CH3N(CH2)NH2* dissociation into CH3NCH2* and NH2* on Mo(110) / rev-vdW-DF2 / transition-state N–N bond length for the bond being broken: 1.81 Å / imaginary frequency of the transition state (magnitude, rigid slab): 559 1/cm / total net Bader charge of the adsorbed species in the TS geometry: -0.67 e / ΔE_ZPE‡ for the forward reaction: -0.10 eV
hydroxylated α-Al2O3(0001), with 15.3 bridging OH per nm², N atom (bonded to 2 C and Zr) of intact adsorbed Zr(NMe2)4, coverage 0.73 per nm² / r2SCAN+rVV10 / minimum N–C bond length: 1.44 Å / max. N-C bond distance: 1.45 Å / d(N–Zr): 2.09 Å / z coordinate relative to the highest non-hydrogen atom of the slab without adsorbate: 4.7 Å
an O vacancy in amorphous In-Ga oxide (In:Ga = 3:1), mean over 3 sites with 1 In + 2 Ga around the O site, Fermi level at the conduction band minimum, against ½O2 / DFT-HSE06 (remark: a learned potential made the glass; not checked against measurements; some of its traps are shallow in r2SCAN, and may ionise in a larger cell) / formation energy in charge state 0: 3.46 eV
gaseous MoCp2F2⁻, quartet, rearranged, anion of: bis(cyclopentadienyl)difluoromolybdenum / ωB97M-V//ωB97X-D3(BJ) / doublet–quartet electronic energy gap (E_D − E_Q): 0.28 eV
Ge(100)-(2×1), with one Br on each dimer atom, etch step (*Ge)2(*GeBr)GeBr + HBr(g) → (*Ge)(*GeBr)GeBr2 + *GeH (HBr breaking the Ge-Ge back bond), 1.28 nm² cell / RPBE//r2SCAN+rVV10 (remark: not checked against measurements) / E_ads of the reactant (negative if bound): 0.07 eV / ΔE_rxn from isolated reactants to product: 1.34 eV
a-HfO2, reaction Hf-O + H2 → Hf-H + H-O of one molecule with one Hf-O bond, at one representative 2.17 Å Hf–O bond, attacked Hf coordinated by 7 O, leaving O by 4 Hf at 101°, 106° and 130° to that bond / r2SCAN on r2SCAN+rVV10 geometries (remark: not checked against measurements; a learned potential made the glass; the search is unsure in glasses with a metal) / pre-reactive complex energy relative to the separated reactants (free molecule and empty glass): 0.51 eV
gas-phase fragmentation [HfH2Cl2]⁺ (rearranged structure) → Cl⁺ + HfH2Cl / ωB97M-V//ωB97X-D3(BJ) (remark: not checked against measurements) / dissociation energy at 0 K: 9.31 eV
gas-phase dissociative ionization e⁻ + SnHEt2 → SnEt2⁺ + H + 2 e⁻ / ωB97M-V//ωB97X-D3(BJ) (remark: not checked against measurements) / thermochemical threshold at 0 K: 9.37 eV
amorphous Ta2O5 with 4.7 OH/nm², MoCl5 adsorbed on a full inhibitor layer of acetylacetone (enol) (bound by Hacac + OH* → C5H7O2* + H2O; 3.1 per nm²), less one molecule per cell,, slab cell with a surface area of 1.27 nm² / transition-state theory on rev-vdW-DF2//r2SCAN+rVV10 (remark: not checked against measurements; one patch of a glass that a learned potential made; the slab has a lower form; with estimated vibrations) / E_a(molecular desorption, 400 °C) in the Arrhenius rate law: 1.21 eV / common logarithm of k_des in s⁻¹ for the molecularly adsorbed species leaving intact at 250 °C: 5.6 / common logarithm of k_des in s⁻¹ for the molecularly adsorbed species leaving intact at 400 °C: 8.2 / common logarithm of k_des in s⁻¹ for the molecularly adsorbed species leaving intact at 550 °C: 9.8
the gas-phase ion-pair formation e⁻ + TeCl(SMe) → Te(SMe)⁺ + Cl⁻ + e⁻ / B2GP-PLYP-D3(BJ)//ωB97X-D3(BJ) (remark: not checked against measurements; a ground state's spin is unsure) / thermochemical threshold at 0 K: 7.16 eV
the reaction SiBrI2* → SiI2* + Br* on Si-terminated tetragonal MoSi2(112) / RPBE//rev-vdW-DF2 (remark: not checked against measurements; a pose with a barely broken bond is lower) / reaction energy relative to isolated adsorbed species, without coadsorbate interactions: -0.34 eV
SiMe3Cl adsorbed on amorphous Si3N4 with 4.3 NH2 and 4.3 NH per nm², molecular adsorption, coverage 0.86 nm⁻² / r2SCAN+rVV10 (remark: one small patch, and a learned potential made the glass; the surface is metastable, as it has a lower form) / q_ads (Bader, net): 0.00 e / shift in the local vacuum level above the surface upon adsorption: -0.15 eV